First-principles data

Formula, Space group, System, Method, Remark, Result
"Ir(111), with a quarter layer of O in fcc hollows (2×2)", -, "surface Ir atom (bonded to 9 Ir, and to P of the adsorbate; 1.1 Å below the adsorbate-free surface's top heavy atom) beside reacted PCl3 (split into Cl2P (on Ir and O) and Cl (on Ir)), coverage 0.98 per nm²", r2SCAN on r2SCAN+rVV10 geometries, other products may be lower, "Bader charge of Ir (ground state) -0.12 e; Bader charge of Ir (with the core hole, counting its charge) -0.27 e"
Ga-Zn-O in the amorphous phase (Ga:Zn at. ratio 2:1), -, "O vacancy holding one H (charge 0; as H on metal; the missing O was bonded to 2 Ga and 1 Zn; nearest metals Zn at 1.6 Å, Ga at 1.9 Å, Ga at 2.2 Å, Zn at 3.3 Å and Zn at 3.6 Å)", r2SCAN, not checked against measurements; a learned potential made the glass; this form is never the stable one in HSE06, "standard deviation of the whole ESR pattern from In, Ga and H hyperfine splittings 56.7 mT; standard deviation of the whole ESR pattern from In, Ga and H hyperfine splittings (without the nucleus that adds most) 14.2 mT; participation ratio of the spin (as a share of a cell of about 170 atoms) 0.046"
wurtzite GaN co-doped with Li (12.5% of cation sites) and Ta (12.5% of cation sites), -, "zero stress, single Ga36Li6Ta6N48 SQS, monodomain state", LDA, "not checked against measurements; the gap is narrow, which makes responses unsure", elastic constant C11 279 GPa; elastic constant C12 131 GPa; elastic constant C13 94 GPa; elastic constant C33 231 GPa; elastic constant C44 79 GPa
hexagonal La2O3, P-3m1, interstitial W, DD-RSH-CAM, -, "distance from the W atom to its nearest neighbour, O (charge +6) 1.91 Å; distance from the W atom to its nearest neighbour, O (charge +4) 2.07 Å; distance from the W atom to its nearest neighbour, O (charge +2) 2.20 Å; distance from the W atom to its nearest neighbour, O (charge +1) 2.23 Å; distance from the W atom to its nearest neighbour, O (charge 0) 2.26 Å"
PbCl2⁺ + Cl + 2e⁻ channel in electron ionization of gaseous PbCl3, -, -, r2SCAN-D4//ωB97X-D3(BJ), not checked against measurements, thermochemical threshold energy at 0 K 11.11 eV
Σ5 (430)/(100)[001] asymmetric tilt grain boundary in bcc Mo, -, -, PBEsol + Landauer transport, the same calculation in r2SCAN missed its lab check, specific resistance 0.902 fΩ m²; mean electron reflection probability (incident from the (430) grain) 51.9 %; mean electron reflection probability (incident from the (100) grain) 53.9 %; Landauer conductance per area 0.5862 ×10¹⁵ S/m²
first intermediate in the cleavage of the Si–Ge bond of the SiGe cluster model SiH(GeH3)F-GeH3 by HF in aqueous solution, -, "3 further explicit waters, etchant at 1 mol/L, associative path; at this point: adduct", ωB97M-V/SMD//B3LYP-D4, -, Si-Ge Wiberg bond order (bond to the leaving group) 0.94; intrinsic atomic orbital charge on the central Si 0.88 e; intrinsic atomic orbital charge on the leaving Ge 0.17 e
"Sc-doped layered hexagonal GaN (25% of cation sites, layers held flat)", -, "wz (0001) in-plane lattice, ε∥ = -3%, 1 SQS, Ga36Sc12N48", r2SCAN+rVV10, -, volume per cation site 23.88 Å³; c/a ratio 1.733; mean in-plane stress (positive if tensile) -24.4 GPa
monoclinic zirconia, "P2_1/c, monoclinic", "zirconium-site aluminum, μ_tot(q = 0) = 1 μB, μ_tot(q = -1) = 0 μB", HSE06, "the same atoms are lower as another defect; the host also self-traps holes; from an extrapolated curve; such barriers missed their lab check, and real ones can be far lower", classical capture barrier from the configuration-coordinate curves (hole capture at charge -1) 0.02 eV; Marcus capture barrier (hole capture at charge -1) 0.02 eV
monoclinic (P21/c) Hf0.5Zr0.5O2 with Yb on 6.25% of the cation sites and compensating vacancies on 1.56% of the O sites, -, "stress-free, one quasi-random Hf15Zr15Yb2O63 cell", r2SCAN+rVV10, not checked against measurements, shortest edge of the pseudocubic cell 5.133 Å; middle edge of the pseudocubic cell 5.205 Å; longest edge of the pseudocubic cell 5.296 Å
gas-phase dissociative ionization e⁻ + Te(OH)(OMe) → Te(OH)⁺ + OCH3 + 2 e⁻, -, -, r2SCAN-D4//ωB97X-D3(BJ), not checked against measurements, thermochemical threshold energy at 0 K 10.72 eV
silicon, -, "pair made of the fluorine interstitial and the fluorine interstitial, charge 0, C2h symmetry, local vibrational mode: the highest of 2 found about its light atoms", HSE06 at r2SCAN's lattice, further local modes may be missing, "harmonic wavenumber (64-site cell, one k-point) 583 cm-1"
low quartz (silica), -, "oxygen interstitial, μ_tot(q = 0) = 0 μB, μ_tot(q = -1) = 1 μB", HISS, a lower electronic state was found; such values missed their lab check, vertical photoionization energy (electron release from charge -1) 8.13 eV; vertical emission energy if radiative (hole capture at charge -1) 0.84 eV
"(Ga, V) co-doped monoclinic Hf0.5Zr0.5O2 (P21/c) with 9.38% Ga and 9.38% V on the cation sites", -, "unstressed, disorder represented by a single Hf13Zr13Ga3V3O64 quasirandom cell", PBEsol, not checked against measurements, shortest edge of the pseudocubic cell 5.078 Å; middle edge of the pseudocubic cell 5.093 Å; longest edge of the pseudocubic cell 5.328 Å
the gas-phase dissociative ionization e⁻ + ZnCl2(NMe3) → ZnCl(NMe3) + Cl⁺ + 2 e⁻, -, -, B2GP-PLYP-D3(BJ)//ωB97X-D3(BJ), not checked against measurements, thermochemical threshold energy at 0 K 17.53 eV
HfSiO4, I41/amd, "Si on Hf's site next to a vacancy of O, charge +2, Cs symmetry, local vibrational mode: the 3rd highest of 5, mostly of atoms other than the defect's Si, in a phonon gap", r2SCAN, -, "share of the mode's kinetic energy (on a nearby Si, the higher in share of 2 such) 0.15; share of the mode's kinetic energy (on a nearby Si, the lower in share of 2 such) 0.13; share of the mode's kinetic energy (on an O 1.83 Å from the defect's Si, the higher in share of 2 such) 0.12; share of the mode's kinetic energy (on an O 1.83 Å from the defect's Si, the lower in share of 2 such) 0.10; share of the mode's kinetic energy (on a nearby O) 0.08; share of the mode's kinetic energy (on a Si 2.65 Å from the defect's Si) 0.06"
"amorphous mixed oxide of indium, gallium and zinc in the atomic proportions 5:1:3", -, "O atom (bonded to 1 In, 2 Ga and 1 Zn; 2.76 Å from the defect) at an O vacancy (charge +2; the missing O was bonded to 1 Ga and 2 Zn; nearest metals Zn at 2.4 Å, Zn at 2.5 Å, Ga at 2.7 Å, In at 2.9 Å and Ga at 3.4 Å)", HSE06 on r2SCAN geometries, "such values missed their lab check; a learned potential made the glass; the sign means little, as η is near 1", quadrupole coupling C_Q of ¹⁷O -3.42 MHz
"a-InGaZnO4 (low density, 4.75 g/cc)", -, "In atom (neighbours O at 2.09, 2.18, 2.21, 2.29 and 2.29 Å; nearest metal Ga at 2.96 Å; 1.85 Å from the defect) at an O vacancy (charge +2; the missing O was bonded to 2 In and 1 Ga; nearest metals In at 1.9 Å, In at 2.5 Å, Ga at 2.7 Å, Ga at 3.4 Å and In at 3.8 Å)", HSE06 ΔSCF on r2SCAN geometries, "not checked against measurements; a learned potential made the glass; without the cell's charged background, about 0.2 eV higher per unit of positive charge", core-level In 3d binding-energy shift (relative to its element's mean in the defect-free film) 1.17 eV
β-Ga2O3 (C2/m) with Lu on 8.33% of the Ga sites (3.2×10²¹ cm⁻³), -, "periodic array of neutral dopants, site beside 6 O, at the undoped r2SCAN lattice, no spin-orbit coupling", r2SCAN, not checked against measurements, "dopant scattering potential for electrons (rms matrix element times cell volume, between states 0.87 Å⁻¹ apart and 1.74 eV from the band edge) 25 eV Å³"
alpha-alumina, "R-3c, rhombohedral", "oxygen-site phosphorus, μ_tot(q = 0) = 1 μB, μ_tot(q = -1) = 0 μB", HISS, such values missed their lab check, vertical emission energy if radiative (electron capture at charge 0) 3.14 eV; vertical photoionization energy (electron release from charge -1) 5.63 eV; vertical emission energy if radiative (hole capture at charge -1) 3.82 eV; vertical photoionization energy (hole release from charge 0) 6.31 eV
Sn adatom on free-standing O-doped 1H-WSe2 monolayer (one upper-face Se replaced by O), -, landing site for approach from below, r2SCAN+rVV10, -, Bader charge of Sn 0.19 e; Hirshfeld moment of Sn 1.47 μB; net spin moment 2 μB; shortest Sn-Se distance 2.67 Å
gas-phase reaction SiMe3 → SiMe2 + Me, -, -, a collision-limit estimate on PBE0-D3(BJ), not checked against measurements, log10 of an upper bound on the high-pressure rate constant in s⁻¹ (200 °C) -12.7; log10 of an upper bound on the high-pressure rate constant in s⁻¹ (300 °C) -7.3; log10 of an upper bound on the high-pressure rate constant in s⁻¹ (400 °C) -3.5
monoclinic HfO2, P21/c, "As on O's site, on the O site with 4 Hf neighbours at a mean 2.20 Å, net spin 0 μB at charge +5 and 1 μB at charge +4, in a metastable form at charge +5", DD-r2SCAN + one-dimensional multiphonon theory with HSE06 coupling, "it has rearranged away from the named sites; one charge is never the lowest (negative U); an unsure charge correction; the host also self-traps holes; the repulsion is overstated; such values missed their lab check badly, and real capture can be far faster", direct multiphonon capture cross-section at 300 K (hole capture at charge +4) 6.2e-24 cm²
H2PO4⁻-mediated hydrolysis of the Si–O linkage in the SiO2 model compound Si(OH)F2-OSiH3 under aqueous conditions, -, "explicit solvation by 3 further H2O, 1 mol dm⁻³ etchant, by an associative mechanism", ωB97M-V/SMD//B3LYP-D4, this method missed its lab check, "Gibbs energy of the reactant complex relative to the separated reactants (25 °C) 5.8 kJ/mol; Gibbs energy of the first transition state relative to the separated reactants (Si-O forms, 25 °C) 24.8 kJ/mol; Gibbs energy of the first intermediate relative to the separated reactants (adduct, 25 °C) 14.9 kJ/mol; Gibbs energy of the second transition state relative to the separated reactants (H transfer, 25 °C) 15.3 kJ/mol; Gibbs energy of the second intermediate relative to the separated reactants (adduct, 25 °C) 7.6 kJ/mol; Gibbs energy of the third intermediate relative to the separated reactants (adduct, 25 °C) 31.8 kJ/mol"